{"formula": "one extra H2O molecule (intact or dissociated into two OH groups) in low-density a-InGaZnO4 (5.53 g/cm³)", "xc": "HISS", "remark": "a learned potential made the glass; not checked against measurements, and a related check on crystals missed", "site-to-site standard deviation beside voids of the dissociated-minus-intact energy (two hydroxyls minus whole molecule) [eV]": 0.48}